Hf2(CN2)N2 (P-3m1), electrons
functional: r2SCAN with spin–orbit coupling
thermopower S with 1e+18 carriers/cm³ at 900 K: -699 uV/K
thermopower S with 1e+19 carriers/cm³ at 900 K: -501 uV/K
thermopower S with 1e+20 carriers/cm³ at 900 K: -303 uV/K
thermopower S with 1e+21 carriers/cm³ at 900 K: -115 uV/K

Ca4Cu3Zn2P5 (P6_3/mmc), electrons
functional: r2SCAN with spin–orbit coupling
remark: The undoped crystal's own electrons and holes change the coefficient by 10 μV/K or more up to 10¹⁹ per cm³ at 300 K, up to 10²⁰ at 600 K and up to 10²⁰ at 900 K, and the second set's often at heavier doping and lower temperature too. Those values, of which some even have their sign reversed, hang on the gap, and on giving electrons and holes the same relaxation time. r2SCAN usually makes a gap too narrow. HSE06 gives these bands a gap of 0.59 eV
thermopower S with 1e+18 carriers/cm³ at 900 K: 48 uV/K
thermopower S with 1e+19 carriers/cm³ at 900 K: 38 uV/K
thermopower S with 1e+20 carriers/cm³ at 900 K: -70 uV/K
thermopower S with 1e+21 carriers/cm³ at 900 K: -156 uV/K

TiGeO4 (I-4m2), holes
functional: HSE06 with spin–orbit coupling
thermopower S with 1e+18 carriers/cm³ at 900 K: 850 uV/K
thermopower S with 1e+19 carriers/cm³ at 900 K: 652 uV/K
thermopower S with 1e+20 carriers/cm³ at 900 K: 455 uV/K
thermopower S with 1e+21 carriers/cm³ at 900 K: 269 uV/K

SrZn(CO3)2 (R-3), electrons
functional: HSE06 with spin–orbit coupling
thermopower S with 1e+18 carriers/cm³ at 900 K: -635 uV/K
thermopower S with 1e+19 carriers/cm³ at 900 K: -437 uV/K
thermopower S with 1e+20 carriers/cm³ at 900 K: -244 uV/K
thermopower S with 1e+21 carriers/cm³ at 900 K: -87 uV/K